Compound	Symmetry	Functional	Remark	κ_lat anisotropy ratio (max/min) at 600 K from BTE calculations using r2SCAN with a Hubbard U correction	Lattice thermal conductivity along the least conductive direction at 600 K (BTE, r2SCAN+U) [W/mK]	r2SCAN+U direction-averaged lattice thermal conductivity κL at 600 K [W/mK]
magnesium vanadium oxide (MgVO3)	Cmcm	Boltzmann equation in r2SCAN+U	without scattering by spins	1.47	4.46	5.64